Calculated properties

compound & space group & system & theory & remark & result \\
\hline
NiSi & Pnma & H migration by the interstitial mechanism, at the highest saddle for diffusion in three dimensions, H next to 1 Ni and 3 Si & r2SCAN & - & shortest H-Ni interatomic distance 1.51 Å; shortest H-Si interatomic distance 1.77 Å; shortest distance from H to any Ni site of the undistorted host lattice 1.49 Å; H jump distance 1.97 Å \\
Ni$_2$Al$_3$ & P$\bar{3}$m1 & interstitial hydrogen diffusion, highest saddle point for diffusion in the (001) plane, H coordinated by 3 Ni and 2 Al & r2SCAN & - & shortest H-Ni interatomic distance 1.65 Å; shortest H-Al interatomic distance 1.73 Å; shortest distance from H to any Al site of the undistorted host lattice 1.43 Å; H jump distance 1.07 Å \\
Ni & Fm$\bar{3}$m & interstitial hydrogen diffusion, FM order, highest TS for 3D diffusion, CN(H–Ni) = 3 & RPBE & - & shortest H-Ni interatomic distance 1.57 Å; shortest distance from H to any Ni site of the undistorted host lattice 1.45 Å; H jump distance 1.54 Å \\
Ni$_3$Al & Pm$\bar{3}$m & H bound to the Ni vacancy, H at a site neighboring 5 Ni & r2SCAN & run without spin, though r2SCAN would give the crystal moments & shortest H-Ni interatomic distance 1.77 Å; distance from H to the nearest ideal Ni lattice site (vacant) 1.68 Å \\